Simulation summary

Q: What does transition-state theory on optB88-vdW//r2SCAN+rVV10 give for MoOCl4 adsorbed on a full inhibitor layer of acetylacetone (enol) (bound by Hacac + OH* → C5H7O2* + H2O; 3.6 per nm²), less one molecule per cell, on amorphous Al2O3 with 7.2 OH per nm² (1.11 nm² cell, gas at 10 Pa) (remark: not checked against measurements; a better pose may have been missed; one patch of a glass that a learned potential made; the slab has a lower form; with estimated vibrations)?
A: The log10(equilibrium coverage) of the molecularly adsorbed species at 400 °C, as a fraction of sites and with reactions neglected is -6.6.

Q: What does ωB97X-D3(BJ) give for the transition state of the gas-phase silylation RhCp(CO)2 + SiH4 → Rh(SiH3)(CO)2 + CpH (2-step reaction in the singlet state, step 1)?
A: The magnitude of the imaginary wavenumber is 166 1/cm, the bond length d_Rh–H of the additional bond between the two reacting species is 1.91 Å, the Mayer bond order of the extra rhodium–hydrogen bond connecting the two reactant fragments is 0.25 and the sum of Hirshfeld charges on the atoms of the first reactant is 0.07 e.

Task: estimate the optB88-vdW//rev-vdW-DF2 result for W(110): cyclo[CH(O)CH2CH2CHCHCH]* → cyclo[CCHCH(O)CH2CH2CH]* + H* (remark: not checked against measurements).
Answer: ΔE_rxn (species adsorbed separately) -0.54 eV

Task: estimate the r2SCAN+rVV10 result for a surface Ni atom (bonded to 4 Si, and to S of the adsorbate; 0.2 Å above the adsorbate-free surface's top heavy atom; one of 2 alike) beside intact adsorbed H2S on bare (010) surface of NiSi (space group Pnma, b < a and b < c) (θ = 0.89 nm⁻²) (remark: the thin slab distorts; the surface is metastable, as it has a lower form; at best metastable, as a reacted form is lower; a bond of the surface opens).
Answer: min. Ni-Si bond distance 2.30 Å, longest Ni–Si bond 2.38 Å and Ni–S(ads) bond length 2.19 Å

Task: estimate the optB88-vdW//rev-vdW-DF2 result for Al/Ni-terminated NiAl(110) with adsorbed CH3CCC(CH3)O (remark: the same calculation in rev-vdW-DF2 missed its lab check).
Answer: adsorption energy ΔE_ads (exothermic negative) -2.63 eV and energy of formation from CH4(g), H2O(g) and H2(g) 4.71 eV

Task: estimate the PBEsol + defect scattering theory result for an O_i center in dihafnium silicide (Hf2Si) [I4/mcm, no. 140] (remark: not checked against measurements).
Answer: orientationally averaged specific residual resistivity (dilute limit) 34.8 μΩ cm per at.%

Q: What does rev-vdW-DF2 on r2SCAN+rVV10 geometries give for free-standing monolayer h-BN with a four-atom hole (one N and its three neighbours) whose 6 rim atoms are O-substituted, plus one adsorbed Y atom (remark: not checked against measurements; leaving the opening costs more)?
A: The trans-sheet penetration energy barrier measured from the as-landed position is 0.29 eV.

Task: estimate the HSE06 ΔSCF on r2SCAN geometries result for an O atom (neighbours Ga at 1.77 Å (which has 3 O), In at 2.18 Å (5 O), In at 2.21 Å (5 O); 2.66 Å from the defect) at an O vacancy (charge +2; the missing O was bonded to 1 In, 1 Ga and 2 Zn; nearest metals Ga at 2.4 Å, In at 2.5 Å, Zn at 2.5 Å, Zn at 2.8 Å and Ga at 3.2 Å) in a-InGaZnO4 at a low density of 5.53 g/cm³ (remark: not checked against measurements; a learned potential made the glass; without the cell's charged background, about 0.2 eV higher per unit of positive charge).
Answer: O 1s BE shift vs. mean O BE of the defect-free film 0.40 eV